DFT results

formula, symmetry, functional, result
Rh2CrSi, No. 139, DFT (r2SCAN), unscreened plasma energy of free electrons 2.70 eV; least unscreened plasma energy over polarisations 2.18 eV; lowest plasmon 17.41 eV; sunlight absorbed by an opaque piece 42 %; daylight through a 10 nm film 10 %; width of hyperbolic range 0.00 eV
SrAgAl3, No. 107, DFT (r2SCAN), unscreened plasma energy of free electrons 5.46 eV; least unscreened plasma energy over polarisations 5.27 eV; lowest plasmon 12.31 eV; plasmonic quality −ε1/ε2 at 633 nm 0.28; sunlight absorbed by an opaque piece 39 %; daylight through a 10 nm film 26 %
ScIrAs, No. 189, DFT (r2SCAN), unscreened plasma energy of free electrons 2.65 eV; least unscreened plasma energy over polarisations 1.67 eV; lowest plasmon 20.36 eV; sunlight absorbed by an opaque piece 51 %; daylight through a 10 nm film 29 %; width of hyperbolic range 0.00 eV
Ca2PdZn6, P-3m1, DFT (r2SCAN), unscreened plasma energy of free electrons 5.07 eV; least unscreened plasma energy over polarisations 4.66 eV; lowest plasmon 11.56 eV; plasmonic quality −ε1/ε2 at 633 nm 1.3; sunlight absorbed by an opaque piece 24 %; daylight through a 10 nm film 27 %
Sc4Mg3Cu, No. 123, DFT (r2SCAN), unscreened plasma energy of free electrons 3.68 eV; least unscreened plasma energy over polarisations 2.50 eV; lowest plasmon 12.28 eV; plasmonic quality −ε1/ε2 at 633 nm 0.46; sunlight absorbed by an opaque piece 39 %; daylight through a 10 nm film 36 %
FeNi, No. 141, DFT (r2SCAN), unscreened plasma energy of free electrons 6.86 eV; lowest plasmon 11.94 eV; plasmonic quality −ε1/ε2 at 633 nm 0.16; sunlight absorbed by an opaque piece 33 %; daylight through a 10 nm film 18 %; width of hyperbolic range 0.00 eV
HfRuAl3, Pm-3m, DFT (r2SCAN), unscreened plasma energy of free electrons 2.50 eV; lowest plasmon 18.25 eV; sunlight absorbed by an opaque piece 46 %; daylight through a 10 nm film 25 %; mean interband ε2 from 800 to 2500 nm 35
Ta2Ni5, No. 72, DFT (r2SCAN), unscreened plasma energy of free electrons 2.65 eV; least unscreened plasma energy over polarisations 2.24 eV; lowest plasmon 17.16 eV; sunlight absorbed by an opaque piece 39 %; daylight through a 10 nm film 14 %; width of hyperbolic range 0.00 eV
Y2Pd3PtIn2, No. 156, DFT (r2SCAN), unscreened plasma energy of free electrons 4.90 eV; least unscreened plasma energy over polarisations 3.79 eV; lowest plasmon 11.88 eV; plasmonic quality −ε1/ε2 at 633 nm 0.54; sunlight absorbed by an opaque piece 38 %; daylight through a 10 nm film 44 %
MgTiPd2Ga2, No. 164, DFT (r2SCAN), unscreened plasma energy of free electrons 4.73 eV; least unscreened plasma energy over polarisations 4.47 eV; lowest plasmon 13.42 eV; plasmonic quality −ε1/ε2 at 633 nm 0.11; sunlight absorbed by an opaque piece 44 %; daylight through a 10 nm film 29 %
Sr2MgCu3Sb4, No. 115, DFT (r2SCAN), unscreened plasma energy of free electrons 4.44 eV; least unscreened plasma energy over polarisations 0.41 eV; lowest plasmon 13.06 eV; sunlight absorbed by an opaque piece 53 %; daylight through a 10 nm film 32 %; width of hyperbolic range 0.88 eV
ZrPd, Cmcm, DFT (r2SCAN), unscreened plasma energy of free electrons 3.51 eV; least unscreened plasma energy over polarisations 3.23 eV; lowest plasmon 12.31 eV; plasmonic quality −ε1/ε2 at 633 nm 0.16; sunlight absorbed by an opaque piece 42 %; daylight through a 10 nm film 28 %
MnFeSi4, No. 123, DFT (r2SCAN), unscreened plasma energy of free electrons 2.14 eV; least unscreened plasma energy over polarisations 1.80 eV; sunlight absorbed by an opaque piece 58 %; daylight through a 10 nm film 27 %; mean interband ε2 from 800 to 2500 nm 13
NiPdCuAl, No. 216, DFT (r2SCAN), unscreened plasma energy of free electrons 6.66 eV; lowest plasmon 16.25 eV; plasmonic quality −ε1/ε2 at 633 nm 0.31; sunlight absorbed by an opaque piece 34 %; daylight through a 10 nm film 30 %; mean interband ε2 from 800 to 2500 nm 18
RhPdSn4, No. 123, DFT (r2SCAN), unscreened plasma energy of free electrons 5.80 eV; least unscreened plasma energy over polarisations 5.58 eV; lowest plasmon 14.53 eV; plasmonic quality −ε1/ε2 at 633 nm 0.02; sunlight absorbed by an opaque piece 39 %; daylight through a 10 nm film 20 %
Sr2Au4Zn3Ga, No. 115, DFT (r2SCAN), unscreened plasma energy of free electrons 4.66 eV; least unscreened plasma energy over polarisations 3.46 eV; lowest plasmon 8.54 eV; plasmonic quality −ε1/ε2 at 633 nm 0.78; sunlight absorbed by an opaque piece 27 %; daylight through a 10 nm film 27 %
ZrTiCS, No. 186, DFT (r2SCAN), unscreened plasma energy of free electrons 2.90 eV; least unscreened plasma energy over polarisations 2.25 eV; lowest plasmon 21.16 eV; sunlight absorbed by an opaque piece 48 %; daylight through a 10 nm film 39 %; width of hyperbolic range 0.00 eV
Y6Pt2Zn, No. 71, DFT (r2SCAN), unscreened plasma energy of free electrons 1.72 eV; least unscreened plasma energy over polarisations 1.64 eV; lowest plasmon 12.29 eV; plasmonic quality −ε1/ε2 at 633 nm 0.19; sunlight absorbed by an opaque piece 43 %; daylight through a 10 nm film 29 %
Nb14WIn, No. 123, DFT (r2SCAN), unscreened plasma energy of free electrons 5.11 eV; lowest plasmon 20.90 eV; plasmonic quality −ε1/ε2 at 633 nm 0.48; sunlight absorbed by an opaque piece 32 %; daylight through a 10 nm film 21 %; width of hyperbolic range 0.00 eV
YGeBi, Cmcm, r2SCAN+rVV10, unscreened plasma energy of free electrons 5.46 eV; least unscreened plasma energy over polarisations 2.35 eV; lowest plasmon 14.89 eV; plasmonic quality −ε1/ε2 at 633 nm 0.09; sunlight absorbed by an opaque piece 38 %; daylight through a 10 nm film 27 %
Mg3Ni2Sn2, No. 166, DFT (r2SCAN), unscreened plasma energy of free electrons 5.32 eV; least unscreened plasma energy over polarisations 4.75 eV; lowest plasmon 13.94 eV; sunlight absorbed by an opaque piece 42 %; daylight through a 10 nm film 21 %; width of hyperbolic range 0.00 eV
Ba2Pt4Sn3As, No. 115, DFT (r2SCAN), unscreened plasma energy of free electrons 3.95 eV; least unscreened plasma energy over polarisations 1.98 eV; lowest plasmon 11.80 eV; plasmonic quality −ε1/ε2 at 633 nm 0.65; sunlight absorbed by an opaque piece 40 %; daylight through a 10 nm film 39 %
ordered Ta0.4Nb0.6, No. 69, DFT (r2SCAN), unscreened plasma energy of free electrons 8.08 eV; least unscreened plasma energy over polarisations 7.43 eV; lowest plasmon 13.70 eV; plasmonic quality −ε1/ε2 at 633 nm 0.19; sunlight absorbed by an opaque piece 31 %; daylight through a 10 nm film 29 %
ordered Ba0.5Ca0.5Ga2, No. 71, DFT (r2SCAN), unscreened plasma energy of free electrons 3.37 eV; least unscreened plasma energy over polarisations 2.28 eV; lowest plasmon 11.17 eV; plasmonic quality −ε1/ε2 at 633 nm 0.21; sunlight absorbed by an opaque piece 53 %; daylight through a 10 nm film 47 %
BaNi2AsP, No. 107, DFT (r2SCAN), unscreened plasma energy of free electrons 4.73 eV; least unscreened plasma energy over polarisations 2.97 eV; lowest plasmon 12.97 eV; sunlight absorbed by an opaque piece 48 %; daylight through a 10 nm film 49 %; width of hyperbolic range 0.00 eV
La5NiAg4, No. 123, DFT (r2SCAN), unscreened plasma energy of free electrons 4.38 eV; least unscreened plasma energy over polarisations 3.91 eV; lowest plasmon 10.77 eV; plasmonic quality −ε1/ε2 at 633 nm 0.19; sunlight absorbed by an opaque piece 41 %; daylight through a 10 nm film 32 %
ordered Hf0.5Ti2.5N2, No. 12, DFT (r2SCAN), unscreened plasma energy of free electrons 3.24 eV; least unscreened plasma energy over polarisations 2.58 eV; lowest plasmon 16.12 eV; plasmonic quality −ε1/ε2 at 633 nm 0.14; sunlight absorbed by an opaque piece 43 %; daylight through a 10 nm film 26 %
Ti2Ta3Nb2, C2/m, DFT (r2SCAN), unscreened plasma energy of free electrons 5.01 eV; least unscreened plasma energy over polarisations 4.75 eV; lowest plasmon 9.91 eV; plasmonic quality −ε1/ε2 at 633 nm 0.44; sunlight absorbed by an opaque piece 33 %; daylight through a 10 nm film 34 %
MgPtAgZn, F-43m, DFT (r2SCAN), unscreened plasma energy of free electrons 8.09 eV; lowest plasmon 12.15 eV; plasmonic quality −ε1/ε2 at 633 nm 4.2; sunlight absorbed by an opaque piece 19 %; daylight through a 10 nm film 56 %; mean interband ε2 from 800 to 2500 nm 30
Pd4Au2Bi3, No. 12, DFT (r2SCAN), unscreened plasma energy of free electrons 4.02 eV; least unscreened plasma energy over polarisations 3.53 eV; plasmonic quality −ε1/ε2 at 633 nm 0.34; sunlight absorbed by an opaque piece 36 %; daylight through a 10 nm film 21 %; width of hyperbolic range 0.00 eV
V3PtC, No. 221, DFT (r2SCAN), unscreened plasma energy of free electrons 2.88 eV; lowest plasmon 11.08 eV; plasmonic quality −ε1/ε2 at 633 nm 0.00; sunlight absorbed by an opaque piece 42 %; daylight through a 10 nm film 20 %; mean interband ε2 from 800 to 2500 nm 42
Ni2RuZnC, No. 123, DFT (r2SCAN), unscreened plasma energy of free electrons 1.89 eV; least unscreened plasma energy over polarisations 1.77 eV; lowest plasmon 16.46 eV; plasmonic quality −ε1/ε2 at 633 nm 0.12; sunlight absorbed by an opaque piece 44 %; daylight through a 10 nm film 25 %